Within optPBE-vdW, trigonal Zn3Hg2MgS6 [P3m1, trigonal] is found to have a volume of 23.1 Å³/atom.

Within r2SCAN meta-GGA, chalcopyrite-type SnZnSb2 (+0.75% biaxial strain in the (110) plane) is found to have a lowest optical phonon at the zone centre (negative if imaginary) of 50.25 cm⁻¹.

Within HSE06 hybrid DFT, VTa4NbC6 [P-3m1] is found to have a density of states within about 0.4 eV of the Fermi level of 0.280 states/eV per atom.

Within DFT (PBEsol), tetragonal AgPt2Ti [I4/mmm, tetragonal] is found to have a lowest optical phonon at the zone centre (negative if imaginary) of 119.1 cm⁻¹, a resistivity from phonons at 300 K (in the basal plane) of 12.74 μΩ cm, a resistivity from phonons at 300 K (along c) of 6.195 μΩ cm, an electron-phonon coupling constant λ of 0.163 and an electrons' mean free path at 300 K of 14.09 nm.

Within DFT (PBEsol), tetragonal Cd3Mg3S4Se2 [P4mm, tetragonal] is found to have an elastic constant C13 of 45.48 GPa, an elastic constant C33 of 138.9 GPa, an elastic constant C44 of 38.64 GPa, a Poisson's ratio (Hill average) of 0.268, a longitudinal speed of sound in a polycrystal of 5.170 km/s and a transverse speed of sound in a polycrystal of 2.913 km/s.

rhombohedral ordered In0.75Al0.25As [R3m, rhombohedral] was studied in DFT (PBEsol), where its volume equals 26.8 Å³/atom.

Within r2SCAN meta-GGA, In3BP3Sb [Amm2] (remark: doubtful) is found to have a mean electronic relative permittivity of 12.09 and a long-wavelength refractive index (mean over directions) of 3.477.

tetragonal GeTe3 [P4/mmm, tetragonal] was studied in DFT-LDA, where its bulk modulus equals 58 GPa.